Relaxed structures from a DFT study of interstitial Ge near the interface of HfO2/SiO2 on Si0.75Ge0.25(001) strained to Si

They can include metastable forms and reference structures, such as a clean host or a free molecule. Learned potentials proposed many of the starting structures, and made any amorphous part.

A periodic cell (Ge23H4Hf33O130Si100), relaxed in HSE06:
290
Lattice="10.8885 0 0 0 10.8885 0 1.0626 -0.3853 38.1647" pbc="T T T"
O 2.83 2.81 0.042
O 8.219 8.191 0.107
Si 3.996 3.956 0.157
Si 9.393 9.31 0.17
Si 1.586 1.792 0.299
Si 1.931 7.112 0.282
Si 4.031 9.417 0.26
Si 7.166 6.996 0.394
Si 7.466 1.865 0.472
Si 9.129 3.605 0.49
Ge 2.811 0.108 1.512
Si 5.663 2.947 1.508
Si 0.151 8.182 1.453
Si 8.452 0.092 1.618
Si 3.004 5.546 1.612
Ge 5.536 8.189 1.613
Ge 8.296 5.428 1.743
Ge 0.049 2.769 1.758
Si 4.27 1.567 2.776
Si 1.44 9.549 2.882
Ge 6.949 9.651 2.946
Ge 1.498 4.267 2.987
Si 9.767 6.851 2.98
Si 6.899 4.133 3.143
Si 4.308 6.795 3.085
Si 9.721 1.311 3.157
Si 5.545 0.251 4.165
Si 2.771 8.137 4.229
Ge 2.916 2.806 4.315
Si 0.224 -0.037 4.433
Si 8.303 2.707 4.436
Si 0.15 5.537 4.449
Ge 8.34 8.211 4.37
Si 5.628 5.504 4.532
Si 3.912 9.877 5.216
Si 1.512 1.448 5.716
Si 6.932 1.308 5.771
Si 4.262 4.109 5.791
Si 9.707 4.094 5.789
Si 1.559 6.839 5.772
Si 9.754 9.517 5.777
Si 7.053 6.814 5.866
Si 5.324 10.08 6.933
Ge 5.623 2.717 7.147
Ge 8.382 -0.035 7.167
Ge 2.832 0.125 7.168
Si 11.084 2.752 7.157
Ge 2.928 5.478 7.18
Si 8.417 5.456 7.197
Ge 11.057 8.116 7.176
Si 5.915 7.94 7.552
Si 9.777 1.344 8.549
Si 4.38 1.316 8.589
Si 1.593 4.062 8.565
Ge 7.016 4.092 8.569
Si 9.772 6.743 8.635
Ge 1.561 9.489 8.574
Si 4.325 6.707 8.685
Si 7.236 9.432 8.762
Si 11.082 -0.028 9.948
Si 3.021 2.759 9.92
Si 5.779 -0.027 9.955
Ge 8.39 2.666 9.973
Si 5.672 5.386 10.042
Si 11.156 5.401 9.97
Ge 2.997 8.153 10.008
Si 8.561 8.115 10.111
Si 1.616 1.369 11.147
Si 9.746 4.08 11.302
Si 7.045 6.79 11.333
Si 4.435 9.541 11.315
Si 7.055 1.295 11.442
Si 4.358 4.042 11.438
Si 1.609 6.763 11.369
Si 9.832 9.515 11.474
Ge 3.022 0.084 12.537
Ge 11.101 2.618 12.557
Ge 8.389 5.433 12.732
Si 3.034 5.498 12.741
Si 8.4 -0.064 12.842
Si 5.716 2.669 12.821
Si 11.201 8.134 12.773
Ge 5.733 8.159 12.775
Ge 1.605 4.033 13.899
Si 1.746 9.558 13.927
Si 4.344 1.283 14.134
Si 9.827 1.282 14.096
Si 9.797 6.807 14.12
Si 7.04 4.06 14.193
Si 4.29 6.883 14.216
Ge 7.086 9.484 14.377
Si 0.608 0.135 15.319
Si 2.682 2.467 15.254
Si 8.762 2.928 15.348
Si 10.965 5.163 15.263
Si 3.338 8.736 15.412
Si 5.892 5.722 15.466
Si 5.124 10.378 15.455
Si 8.297 7.794 15.65
O 1.613 1.342 15.764
O 9.865 4.056 15.826
O 7.114 6.708 15.913
H 0.851 5.764 16.368
O 3.079 3.286 16.596
O 8.209 2.16 16.681
O 11.244 10.201 16.719
H 5.386 -0.073 16.855
O 5.146 5.377 16.874
O 2.534 8.612 16.871
O 8.94 8.057 17.141
Si 1.322 9.327 17.703
Si 2.61 3.36 18.137
O 6.499 3.528 18.052
Si 7.882 2.696 18.17
O 10.066 5.891 18.172
O 1.091 3.959 18.263
Si 5.336 4.624 18.279
Si 9.825 7.478 18.377
O 11.26 8.22 18.399
O 9.242 3.455 18.663
O 2.691 1.882 18.756
O 3.851 4.192 18.798
Si 10.522 4.47 18.822
O 1.989 10.241 18.859
O 7.466 1.486 19.129
O 5.961 5.55 19.45
Si 2.073 0.738 19.693
O 9.038 7.724 19.799
O 0.566 1.244 20.048
O 6.666 10.06 20.134
Si 7.533 0.529 20.412
O 10.724 4.714 20.393
O 9.127 0.242 20.608
O 2.928 0.569 21.043
Si 6.371 5.176 20.971
Si 10.39 1.017 21.214
O 7.81 4.525 21.264
Si 9.194 7.974 21.394
Hf 5.986 8.787 21.457
O 5.26 4.156 21.598
O 6.359 6.65 21.665
O 7.069 1.192 21.8
O 3.231 5.757 21.83
O 10.342 8.944 21.786
Hf 9.702 4.451 21.993
O 4.139 8.225 22.037
O 10.026 2.401 22.055
O 9.312 6.564 22.242
O 7.84 8.541 22.198
O 2.834 3.146 22.335
O 1.543 7.705 22.31
Si 3.868 4.367 22.355
O 11.045 0.275 22.497
Si 3.002 7.188 22.529
O 5.406 10.25 22.736
Hf 3.121 1.035 22.951
O 11.262 4.804 23.313
Hf 0.688 9.234 23.294
O 2.585 9.952 23.449
Hf 7.563 6.627 23.484
Hf 6.565 0.843 23.685
O 4.881 1.937 23.731
O 1.568 1.822 23.889
O 3.823 4.598 24.009
O 6.452 5.006 23.984
Hf 10.421 1.541 24.108
O 8.838 4.86 24.109
O 8.39 1.982 24.16
O 3.335 7.209 24.202
O 5.864 7.606 24.201
Hf 1.826 3.831 24.338
Hf 4.431 9.188 24.282
O 11.445 7.827 24.821
Hf 10.406 6.033 24.888
O 8.709 7.439 24.939
O 10.618 10.608 24.89
Hf 5.023 5.918 25.145
O 6.197 10.154 25.055
O 3.69 0.341 25.22
Hf 7.481 3.605 25.171
O 10.983 3.066 25.415
O 1.357 5.484 25.618
O 6.557 1.675 25.687
Hf 4.52 2.194 25.862
O 2.695 3.007 26.053
O 5.567 4.009 26.089
Hf 2.138 7.317 26.168
O 3.688 8.778 26.181
O 6.675 6.272 26.482
O 3.736 6.028 26.665
O 8.585 9.767 26.675
O 9.765 5.997 26.762
Hf 6.804 -0.244 26.913
Hf 8.278 7.582 26.936
Hf 10.503 10.427 26.944
O 1.431 0.773 27.008
O 1.259 9.123 27.026
O 7.965 3.757 27.065
Hf 2.995 10.474 27.061
O 9.903 1.456 27.194
Hf 0.912 2.711 27.314
O 4.669 0.9 27.5
O 6.481 8.822 27.715
Hf 6.487 4.921 28.049
O 1.924 6.905 28.222
O 9.954 7.937 28.171
O 7.237 1.14 28.339
O 10.363 3.914 28.352
Hf 8.849 2.499 28.531
O 2.214 3.787 28.473
O 4.881 3.684 28.616
Hf 3.356 5.466 28.646
O 8.001 6.178 28.696
Hf 9.932 5.857 28.897
O 5.194 6.396 29.001
O 2.745 9.722 29.024
O 10.594 10.33 29.021
Hf 11.697 8.512 29.126
Hf 5.567 1.884 29.346
O 0.889 1.867 29.506
Hf 5.739 8.334 29.54
O 7.271 3.468 29.555
O 5.378 10.487 29.798
O 3.701 1.512 30.044
O 11.041 6.937 30.26
O 9.24 1.877 30.421
Hf 2.322 2.969 30.351
O 2.865 5.106 30.528
O 7.35 8.218 30.523
Hf 10.86 0.486 30.734
Hf 3.585 10.372 30.671
O 9.511 4.657 30.89
O 4.383 8.485 31.045
O 0.868 9.359 31.034
O 5.82 2.5 31.38
Hf 7.896 3.245 31.544
O 1.913 0.848 31.745
O 1.027 3.687 31.807
Si 10.549 4.499 32.105
Si 7.682 8.407 32.089
O 3.469 3.382 32.208
O 7.042 4.929 32.224
O 9.139 7.841 32.344
Hf 11.128 7.863 32.285
O 9.842 0.103 32.428
O 2.365 7.213 32.406
O 7.435 9.949 32.473
Si 4.794 2.596 32.643
Hf 2.482 5.188 32.605
O 7.772 1.707 32.772
O 11.208 5.81 32.76
O 3.18 9.84 32.845
O 6.473 7.59 32.901
O 4.221 1.115 33.013
Si 8.373 0.252 33.073
Si 2.711 0.474 33.133
O 4.697 5.953 33.09
Hf 4.024 7.954 33.106
O 9.728 3.59 33.205
Si 6.345 5.94 33.235
O 5.401 3.316 33.97
O 11.146 8.722 34.072
O 1.885 0.785 34.445
O 2.4 5.216 34.567
O 7.151 5.841 34.649
O 8.21 0.08 34.696
Si 9.945 3.439 34.864
O 3.385 7.621 34.962
O 11.469 2.89 35.199
O 3.444 2.546 35.443
O 8.756 2.512 35.398
O 9.601 4.914 35.406
O 9.221 7.462 35.387
Si 5.065 2.819 35.497
Si 10.71 8.146 35.503
Si 1.917 1.968 35.562
Si 8.452 6.057 35.606
Si 2.403 6.466 35.585
Si 7.762 1.259 35.701
O 6.154 1.603 35.665
O 11.788 7.003 35.871
O 5.367 3.857 36.714
O 10.745 9.228 36.743
O 1.831 1.291 37.027
O 2.804 5.899 37.058
O 7.843 5.971 37.108
O 8.087 0.805 37.205
H 5.761 9.572 37.212
H 10.684 3.669 37.339
O 3.941 7.969 37.973

A periodic cell (Ge23H4Hf33O130Si100, charge -1, net moment 1 μB), relaxed in HSE06:
290
Lattice="10.8885 0 0 0 10.8885 0 1.0626 -0.3853 38.1647" pbc="T T T"
O 2.838 2.784 0.018
O 8.207 8.183 0.075
Si 4.009 3.922 0.177
Si 9.391 9.291 0.18
Si 1.598 1.767 0.314
Si 1.946 7.085 0.299
Si 4.038 9.394 0.282
Si 7.168 6.983 0.402
Si 7.474 1.836 0.499
Si 9.136 3.578 0.507
Si 0.154 8.159 1.441
Ge 2.81 0.079 1.532
Si 5.66 2.897 1.531
Si 8.465 0.068 1.649
Si 3.019 5.513 1.629
Ge 5.546 8.167 1.633
Ge 8.303 5.412 1.745
Ge 0.061 2.748 1.773
Si 4.294 1.499 2.826
Si 1.438 9.506 2.886
Ge 1.527 4.226 3.013
Si 9.795 6.818 2.977
Ge 6.979 9.6 2.975
Si 6.91 4.103 3.137
Si 4.325 6.765 3.098
Si 9.744 1.29 3.187
Si 5.577 0.161 4.228
Si 2.802 8.122 4.232
Ge 2.928 2.75 4.347
Si 8.319 2.701 4.441
Ge 8.383 8.175 4.377
Si 0.176 5.518 4.453
Si 5.645 5.467 4.527
Si 0.268 10.836 4.452
Si 3.541 10.153 4.998
Si 6.937 1.315 5.784
Si 1.572 1.38 5.79
Si 4.26 4.1 5.794
Si 9.723 4.088 5.79
Si 1.569 6.847 5.767
Si 7.079 6.777 5.846
Si 9.761 9.527 5.78
Ge 5.196 10.09 6.775
Ge 8.385 -0.019 7.166
Si 2.905 0.125 7.234
Ge 5.608 2.715 7.163
Si 0.206 2.758 7.157
Si 8.438 5.448 7.195
Ge 2.925 5.48 7.175
Ge 11.078 8.142 7.177
Si 5.878 7.963 7.434
Si 9.781 1.362 8.54
Si 4.311 1.377 8.634
Si 1.568 4.095 8.564
Ge 7.019 4.096 8.564
Si 4.34 6.727 8.642
Si 9.766 6.776 8.625
Ge 1.599 9.533 8.557
Si 7.174 9.462 8.697
Si 5.746 -0.005 9.924
Si 11.09 -0.004 9.929
Si 2.995 2.832 9.944
Ge 8.387 2.67 9.967
Si 5.672 5.409 10.02
Si 11.14 5.433 9.967
Ge 3.007 8.163 9.982
Si 8.509 8.156 10.063
Si 1.608 1.398 11.142
Si 9.736 4.096 11.292
Si 7.038 6.813 11.316
Si 4.427 9.558 11.298
Si 7.028 1.31 11.421
Si 4.35 4.094 11.441
Si 1.605 6.793 11.356
Si 9.807 9.541 11.433
Ge 3.013 0.102 12.522
Ge 11.091 2.64 12.554
Si 3.023 5.535 12.744
Ge 8.38 5.455 12.715
Si 11.18 8.166 12.745
Si 8.385 -0.038 12.821
Si 5.703 2.697 12.806
Ge 5.724 8.18 12.763
Ge 1.597 4.058 13.895
Si 1.726 9.586 13.915
Si 4.333 1.308 14.117
Si 9.809 1.306 14.087
Si 9.787 6.832 14.102
Si 7.029 4.086 14.178
Si 4.282 6.912 14.215
Ge 7.078 9.507 14.362
Si 2.672 2.486 15.244
Si 0.594 0.164 15.31
Si 8.749 2.956 15.335
Si 10.951 5.187 15.25
Si 3.324 8.764 15.396
Si 5.112 10.403 15.437
Si 5.888 5.747 15.456
Si 8.288 7.817 15.637
O 1.6 1.369 15.77
O 9.851 4.082 15.83
O 7.107 6.731 15.921
H 0.827 5.789 16.364
O 3.083 3.294 16.596
O 8.197 2.191 16.677
O 11.232 10.231 16.72
H 5.369 -0.052 16.841
O 5.154 5.386 16.874
O 2.524 8.638 16.866
O 8.932 8.072 17.139
Si 1.313 9.351 17.69
Si 2.61 3.376 18.13
O 6.49 3.531 18.089
Si 7.881 2.71 18.167
O 10.064 5.91 18.187
O 1.089 3.972 18.263
Si 5.331 4.639 18.277
Si 9.82 7.499 18.368
O 11.252 8.246 18.399
O 9.238 3.471 18.671
O 2.691 1.905 18.769
O 3.844 4.213 18.8
Si 10.52 4.484 18.817
O 1.981 10.258 18.858
O 7.486 1.489 19.128
O 5.953 5.568 19.456
Si 2.071 0.752 19.688
O 9.037 7.742 19.802
O 0.564 1.259 20.055
O 6.669 10.069 20.139
Si 7.538 0.538 20.412
O 10.726 4.717 20.395
O 9.128 0.243 20.627
O 2.924 0.577 21.044
Si 6.371 5.183 20.969
Si 10.393 1.023 21.22
O 7.81 4.533 21.268
Si 9.194 7.979 21.394
Hf 5.99 8.789 21.452
O 5.262 4.161 21.601
O 6.358 6.653 21.672
O 7.067 1.202 21.799
O 3.233 5.762 21.834
O 10.34 8.947 21.803
Hf 9.705 4.456 21.988
O 4.144 8.229 22.047
O 10.028 2.404 22.066
O 9.313 6.568 22.243
O 7.84 8.544 22.202
O 2.835 3.15 22.339
O 1.547 7.709 22.315
Si 3.87 4.371 22.357
O 11.054 0.279 22.501
Si 3.005 7.192 22.534
O 5.413 10.25 22.737
Hf 3.122 1.037 22.947
O 11.264 4.805 23.317
Hf 0.692 9.238 23.301
Hf 7.565 6.626 23.486
O 2.59 9.956 23.452
Hf 6.568 0.844 23.684
O 4.882 1.936 23.733
O 1.573 1.823 23.894
O 3.826 4.602 24.012
O 6.456 5.004 23.987
Hf 10.425 1.543 24.113
O 8.841 4.862 24.114
O 8.394 1.981 24.165
O 3.337 7.211 24.207
O 5.869 7.603 24.211
Hf 1.83 3.832 24.341
Hf 4.437 9.189 24.284
O 11.45 7.828 24.826
Hf 10.41 6.033 24.891
O 8.712 7.438 24.944
O 10.623 10.608 24.894
O 6.205 10.153 25.054
O 3.698 0.336 25.227
Hf 7.485 3.605 25.174
Hf 5.028 5.916 25.151
O 10.988 3.066 25.421
O 1.361 5.484 25.62
O 6.561 1.674 25.688
Hf 4.524 2.188 25.867
O 2.702 3.006 26.055
O 5.571 4.006 26.091
Hf 2.145 7.316 26.172
O 3.695 8.776 26.185
O 6.682 6.266 26.487
O 3.741 6.024 26.667
O 8.591 9.765 26.679
O 9.771 5.995 26.765
Hf 6.809 -0.246 26.915
Hf 8.284 7.578 26.942
Hf 10.51 10.423 26.95
O 1.44 0.769 27.009
O 1.267 9.119 27.031
O 7.972 3.754 27.067
Hf 3.003 10.469 27.07
O 9.91 1.452 27.197
Hf 0.92 2.706 27.321
O 4.679 0.893 27.503
O 6.485 8.82 27.717
Hf 6.495 4.915 28.055
O 1.936 6.904 28.226
O 9.958 7.934 28.176
O 7.246 1.137 28.34
O 10.37 3.91 28.354
Hf 8.857 2.495 28.537
O 2.221 3.783 28.474
O 4.89 3.679 28.619
Hf 3.364 5.463 28.653
O 8.007 6.175 28.7
Hf 9.938 5.852 28.905
O 5.202 6.392 29.003
O 2.752 9.722 29.033
O 10.602 10.326 29.024
Hf 0.814 8.506 29.134
Hf 5.577 1.88 29.355
O 0.898 1.863 29.505
Hf 5.745 8.331 29.546
O 7.281 3.464 29.559
O 5.391 10.487 29.804
O 3.707 1.508 30.04
O 11.052 6.926 30.258
O 9.251 1.871 30.422
Hf 2.33 2.965 30.356
O 2.875 5.097 30.53
O 7.356 8.212 30.525
Hf 10.869 0.479 30.741
Hf 3.598 10.37 30.681
O 9.521 4.65 30.891
O 4.391 8.482 31.045
O 0.867 9.35 31.038
O 5.827 2.494 31.382
Hf 7.906 3.237 31.555
O 1.92 0.838 31.744
O 1.034 3.677 31.808
Si 10.556 4.489 32.11
Si 7.691 8.394 32.093
O 3.477 3.372 32.21
O 7.044 4.921 32.221
O 9.148 7.825 32.336
Hf 11.137 7.854 32.3
O 9.849 0.096 32.428
O 2.374 7.203 32.406
O 7.446 9.937 32.475
Hf 2.492 5.177 32.618
Si 4.802 2.584 32.651
O 7.777 1.691 32.764
O 11.217 5.8 32.761
O 3.181 9.828 32.844
O 6.48 7.579 32.901
O 4.227 1.097 32.994
Si 8.38 0.24 33.081
Si 2.714 0.462 33.137
O 4.704 5.943 33.09
Hf 4.029 7.943 33.119
O 9.732 3.579 33.204
Si 6.353 5.929 33.241
O 5.411 3.296 33.976
O 11.146 8.715 34.075
O 1.889 0.771 34.446
O 2.409 5.209 34.569
O 7.16 5.827 34.647
O 8.22 0.067 34.698
Si 9.953 3.423 34.873
O 3.389 7.607 34.962
O 11.479 2.873 35.19
O 3.452 2.526 35.428
O 8.758 2.496 35.387
O 9.608 4.901 35.401
O 9.227 7.446 35.373
Si 5.074 2.797 35.513
Si 10.711 8.138 35.513
Si 1.925 1.95 35.574
Si 8.458 6.043 35.616
Si 2.409 6.453 35.6
Si 7.773 1.241 35.718
O 6.164 1.577 35.661
O 11.793 6.991 35.858
O 5.382 3.832 36.721
O 10.748 9.218 36.744
O 1.84 1.272 37.03
O 2.811 5.881 37.061
O 7.846 5.954 37.108
O 8.108 0.789 37.213
H 5.77 9.547 37.232
H 10.675 3.619 37.34
O 3.97 7.926 37.974

A periodic cell (Ge23H4Hf33O130Si100, charge +1, net moment 1 μB), relaxed in HSE06:
290
Lattice="10.8885 0 0 0 10.8885 0 1.0626 -0.3853 38.1647" pbc="T T T"
O 2.842 2.764 0.117
Si 4.05 3.855 0.212
O 8.31 8.137 0.167
Si 9.479 9.263 0.19
Si 4.066 9.394 0.247
Si 1.595 1.744 0.318
Si 2.006 7.06 0.257
Si 7.203 6.979 0.393
Si 7.503 1.8 0.464
Si 9.138 3.564 0.471
Ge 2.826 0.051 1.521
Si 0.244 8.114 1.472
Si 8.505 0.048 1.612
Si 5.687 2.773 1.591
Si 3.08 5.52 1.608
Ge 5.578 8.186 1.609
Ge 8.301 5.38 1.723
Ge 0.058 2.749 1.751
Si 4.315 1.359 2.894
Ge 1.541 4.245 2.943
Si 9.806 6.783 2.946
Si 1.527 9.49 2.926
Ge 7.012 9.613 2.953
Si 6.914 4.084 3.122
Si 4.332 6.811 3.089
Si 9.738 1.299 3.15
Ge 2.924 2.739 4.259
Ge 8.384 8.143 4.329
Si 5.609 0.04 4.359
Si 8.336 2.713 4.421
Si 0.198 5.508 4.421
Si 2.909 8.195 4.351
Si 0.176 10.748 4.381
Si 5.658 5.488 4.48
Si 1.512 1.287 5.648
Si 6.981 1.347 5.74
Si 1.55 6.868 5.735
Si 4.299 9.529 5.748
Si 4.262 4.113 5.755
Si 9.717 4.113 5.764
Si 7.035 6.824 5.822
Si 9.71 9.487 5.781
Ge 8.354 -0.004 7.137
Si 2.959 -0.023 7.185
Ge 5.657 2.709 7.159
Si 11.036 2.728 7.176
Ge 2.897 5.533 7.168
Si 8.4 5.475 7.172
Ge 11.062 8.141 7.173
Si 5.659 8.186 7.163
Ge 2.763 2.567 7.321
Si 9.718 1.356 8.553
Ge 7.003 4.135 8.573
Si 4.326 6.833 8.569
Si 9.697 6.815 8.607
Si 7.028 9.507 8.563
Ge 1.545 9.553 8.574
Si 4.386 1.284 8.7
Si 1.459 4.215 8.652
Si 11.023 0 9.93
Si 5.791 -0.047 10.017
Ge 8.354 2.702 9.972
Si 2.943 2.794 9.966
Si 5.625 5.475 9.968
Si 11.017 5.54 10.042
Ge 2.966 8.18 9.977
Si 8.354 8.18 9.962
Si 1.536 1.384 11.151
Si 9.681 4.114 11.326
Si 6.979 6.831 11.308
Si 4.377 9.551 11.325
Si 4.319 4.129 11.403
Si 1.569 6.836 11.375
Si 9.688 9.541 11.373
Si 7.027 1.351 11.45
Ge 2.967 0.117 12.523
Ge 11.057 2.663 12.566
Si 2.978 5.548 12.734
Ge 8.316 5.479 12.725
Si 11.091 8.197 12.714
Si 8.349 -0.029 12.835
Si 5.665 2.732 12.794
Ge 5.685 8.183 12.782
Ge 1.564 4.079 13.899
Si 1.651 9.608 13.892
Si 4.287 1.334 14.099
Si 9.775 1.319 14.09
Si 9.738 6.853 14.095
Si 6.977 4.104 14.19
Si 4.235 6.915 14.217
Ge 7.034 9.521 14.376
Si 10.912 5.215 15.246
Si 0.553 0.182 15.319
Si 2.641 2.511 15.251
Si 8.706 2.966 15.339
Si 3.258 8.775 15.37
Si 5.053 10.42 15.417
Si 5.834 5.757 15.478
O 1.57 1.384 15.741
Si 8.252 7.83 15.651
O 9.81 4.103 15.785
O 7.062 6.748 15.888
H 0.793 5.822 16.349
O 3.058 3.315 16.587
O 8.171 2.188 16.664
O 11.196 10.244 16.71
H 5.296 -0.034 16.821
O 2.472 8.65 16.827
O 5.109 5.413 16.887
O 8.905 8.072 17.131
Si 1.278 9.364 17.693
O 6.47 3.548 18.028
Si 2.585 3.383 18.136
Si 7.854 2.717 18.166
O 1.065 3.983 18.235
O 10.044 5.912 18.159
Si 5.313 4.644 18.29
Si 9.793 7.495 18.377
O 11.222 8.249 18.377
O 9.22 3.477 18.632
O 2.668 1.902 18.739
O 3.826 4.213 18.796
Si 10.499 4.49 18.817
O 1.97 10.268 18.833
O 7.444 1.506 19.122
O 5.953 5.562 19.452
Si 2.062 0.757 19.688
O 9.012 7.739 19.794
O 11.445 1.259 20.045
O 6.66 10.071 20.125
Si 7.524 0.542 20.407
O 10.711 4.724 20.382
O 9.12 0.258 20.584
O 2.927 0.577 21.027
Si 6.379 5.185 20.973
Si 10.38 1.025 21.211
O 7.817 4.526 21.243
Si 9.19 7.983 21.393
Hf 5.991 8.797 21.459
O 5.269 4.161 21.593
O 6.374 6.659 21.663
O 7.068 1.2 21.796
O 3.24 5.758 21.824
O 10.355 8.942 21.762
Hf 9.702 4.457 21.997
O 4.148 8.225 22.029
O 10.024 2.409 22.051
O 9.308 6.57 22.233
O 7.846 8.56 22.202
O 2.847 3.145 22.328
O 1.552 7.706 22.302
Si 3.878 4.37 22.353
O 11.028 0.273 22.49
Si 3.011 7.189 22.525
O 5.402 10.26 22.734
Hf 3.134 1.034 22.943
O 11.271 4.804 23.306
Hf 0.694 9.232 23.284
O 2.588 9.956 23.438
Hf 7.569 6.636 23.491
Hf 6.573 0.844 23.686
O 4.888 1.939 23.734
O 1.576 1.817 23.874
O 3.831 4.602 24.006
O 6.463 5.008 23.98
Hf 10.428 1.538 24.107
O 8.847 4.861 24.101
O 8.398 1.982 24.158
O 3.343 7.211 24.197
O 5.872 7.608 24.203
Hf 1.836 3.827 24.331
Hf 4.435 9.191 24.284
O 11.456 7.824 24.813
Hf 10.419 6.029 24.886
O 8.724 7.438 24.942
O 10.633 10.606 24.888
O 6.212 10.15 25.049
Hf 5.033 5.915 25.144
O 3.704 0.331 25.218
Hf 7.491 3.604 25.17
O 10.996 3.062 25.412
O 1.369 5.48 25.612
O 6.569 1.672 25.687
Hf 4.532 2.188 25.865
O 2.706 3.002 26.045
O 5.577 4.005 26.086
Hf 2.148 7.313 26.162
O 3.701 8.771 26.18
O 6.693 6.261 26.481
O 3.747 6.023 26.662
O 8.602 9.76 26.675
O 9.78 5.988 26.762
Hf 6.819 -0.255 26.91
Hf 8.293 7.574 26.939
Hf 10.52 10.421 26.94
O 1.449 0.767 27.01
O 1.272 9.114 27.025
O 7.978 3.746 27.066
Hf 3.011 10.466 27.062
O 9.922 1.449 27.193
Hf 0.928 2.705 27.308
O 4.684 0.89 27.502
O 6.502 8.809 27.714
Hf 6.503 4.91 28.049
O 1.931 6.891 28.219
O 9.967 7.923 28.176
O 7.254 1.128 28.338
O 10.379 3.903 28.356
Hf 8.865 2.488 28.529
O 2.234 3.774 28.471
O 4.9 3.667 28.618
Hf 3.369 5.459 28.639
O 8.017 6.162 28.699
Hf 9.949 5.848 28.896
O 5.208 6.384 28.998
O 2.763 9.706 29.022
O 10.614 10.318 29.021
Hf 0.825 8.501 29.124
Hf 5.588 1.871 29.349
O 0.915 1.856 29.513
Hf 5.764 8.32 29.54
O 7.288 3.453 29.561
O 5.395 10.466 29.795
O 3.726 1.494 30.055
Hf 2.351 2.956 30.349
O 11.056 6.927 30.267
O 9.258 1.859 30.422
O 2.888 5.095 30.526
O 7.375 8.2 30.526
Hf 10.886 0.473 30.73
Hf 3.602 10.351 30.668
O 9.533 4.633 30.908
O 4.407 8.466 31.047
O 0.9 9.346 31.034
O 5.851 2.478 31.396
Hf 7.922 3.224 31.544
O 1.942 0.832 31.755
O 1.059 3.674 31.811
Si 10.579 4.48 32.116
Si 7.709 8.397 32.089
O 3.505 3.374 32.211
O 7.072 4.907 32.239
Hf 11.155 7.849 32.279
O 9.876 0.08 32.427
O 2.393 7.2 32.409
O 9.166 7.839 32.359
O 7.457 9.942 32.468
Hf 2.51 5.175 32.594
Si 4.824 2.585 32.658
O 7.813 1.697 32.795
O 11.235 5.797 32.766
O 6.504 7.578 32.907
O 3.217 9.828 32.853
O 4.246 1.112 33.046
Si 8.407 0.233 33.069
Si 2.742 0.459 33.139
O 4.73 5.939 33.094
Hf 4.055 7.939 33.101
O 9.776 3.568 33.229
Si 6.376 5.929 33.237
O 5.423 3.301 33.999
O 11.195 8.689 34.086
O 1.92 0.767 34.459
O 2.431 5.18 34.562
O 8.261 0.043 34.695
O 7.184 5.832 34.656
Si 9.982 3.412 34.879
O 3.419 7.593 34.967
O 11.506 2.866 35.237
O 8.801 2.477 35.427
O 9.625 4.882 35.436
O 9.268 7.439 35.412
O 3.484 2.515 35.501
Si 5.107 2.771 35.516
Si 10.764 8.11 35.511
Si 1.952 1.94 35.579
Si 8.486 6.038 35.607
Si 2.445 6.431 35.573
Si 7.803 1.219 35.692
O 6.193 1.55 35.655
O 11.834 6.964 35.897
O 5.441 3.756 36.781
O 10.808 9.185 36.769
O 1.861 1.245 37.045
O 2.861 5.849 37.045
O 7.867 5.974 37.112
O 8.104 0.755 37.206
H 5.786 9.589 37.215
H 10.722 3.629 37.335
O 4.003 7.926 37.953
